bare W(110), reaction HfCp2Me2 → Hf(C5H5)2Me* + Me* (HfCp2Me2 = bis(cyclopentadienyl)dimethylhafnium) at a full inhibitor layer of pyridine (bound by pyridine → C5H4N* + ½ H2; 4.7 per nm²), 1.48 nm² cell by r2SCAN+rVV10 (remark: the reference layer relaxed to a lower form) => Hf–C distance of the forming or breaking bond in the activated complex 3.17 Å, C–W distance of the forming or breaking bond in the activated complex 3.79 Å